Computed values

r²SCAN predicts that sodium magnesium fluoride (Pnma, #62) has an electrons per atom (filled shells, F 2p) of 5.8 and a band centre from the valence band top (filled shells, F 2p) of -1.04 eV.

r²SCAN+U gives potassium cobalt oxide (K₆Co₂O₅) (P4₂/mnm, #136) an electron mass (in the ab plane) of 0.64 m_e and an electron mass (along c) of 0.61 m_e.

r²SCAN gives intermetallic Sc₂Mn₃Ir (C2/m, #12) a field gradient Vzz (Sc) of -1.14 ×10²¹ V/m², a field gradient's asymmetry (Sc) of 0.23, a quadrupole coupling size (Sc) of 6.06 MHz and a highest NQR line (Sc) of 1.29 MHz.

r²SCAN+rVV10 predicts that sodium samarium actinium telluride (Na₂SmAcTe₄) (P2/m, #10) has a nearest neighbours (Sm–Te) of 3.16 Å, a nearest neighbours (Na–Te) of 3.20 Å and a nearest neighbours (Ac–Te) of 3.29 Å.

r²SCAN+rVV10 predicts that potassium zinc tin selenide (K₂ZnSnSe₄) (I4̄2m, #121) has an electron mass (in the ab plane) of 0.88 m_e and an electron mass (along c) of 0.35 m_e.

r²SCAN+rVV10 gives C₁₅H₁₃N₃O₅ (P1̄, #2) a mean electron mass of 15.00 m_e.

r²SCAN+rVV10 gives CsNa₂TeCl (Cmcm, #63) a quadrupole coupling size (Cl) of 4.03 MHz and a highest NQR line (Cl) of 2.08 MHz.

r²SCAN predicts that Rb₃K₂IO₆ (C2/m, #12) has an elastic constant (C11) of 78.8 GPa, an elastic constant (C12) of 28.0 GPa, an elastic constant (C13) of 22.5 GPa, an elastic constant (C22) of 74.6 GPa, an elastic constant (C23) of 10.6 GPa and an elastic constant (C33) of 90.6 GPa.

r²SCAN gives yttrium nickel antimonide (YNiSb₂) (P4/nmm, #129) a reflectance (450 nm) of 53 %, a reflectance (550 nm) of 43 %, a reflectance (633 nm) of 48 % and a reflectance (650 nm) of 50 %.

r²SCAN predicts that intermetallic Mg₁₄AlBi (Amm2, #38) has an interband ε2 (3 eV) of 4.1 and an interband ε2 (5 eV) of 0.91.

r²SCAN gives VCr3Rh12 (P4/mmm) (remark: metallic, and in good metals electrons carry most of the heat) a bulk over shear modulus of 1.62, a longitudinal sound speed of 6.30 km/s, a transverse sound speed of 3.67 km/s, a mean sound speed of 4.07 km/s, a Debye temperature of 508 K and a minimum lattice thermal conductivity of 1.3 W/(m K).

r²SCAN gives strontium aluminum silicide (SrAl₂Si₂) (P3̄m1, #164) a permittivity at 633 nm (ε1) of 18 and a permittivity at 633 nm (ε2) of 9.5.

r²SCAN+rVV10 predicts that AlSiSe₃ (P3̄1m, #162) has a mean Bader charge (Al) of 2.17 e, a mean Bader charge (Si) of 1.64 e and a mean Bader charge (Se) of -1.27 e.

r²SCAN+rVV10 predicts that C₁₀H₁₈O₂ (C2, #5) has a distance to the next valence band of 0.16 eV.

r²SCAN predicts that intermetallic Ti₃Pd₅ (Ibam, #72) has an interband ε2 (3 eV) of 20 and an interband ε2 (5 eV) of 10.

r²SCAN gives intermetallic Ta₅Nb₄Au (P4/mmm, #123) an electrons per atom (filled shells, Ta 5d) of 3.9, a band centre from the Fermi level (filled shells, Ta 5d) of -1.78 eV, an electrons per atom (filled shells, Nb 4d) of 4.3, a band centre from the Fermi level (filled shells, Nb 4d) of -1.76 eV, an electrons per atom (filled shells, Au 5d) of 9.4 and a band centre from the Fermi level (filled shells, Au 5d) of -5.64 eV.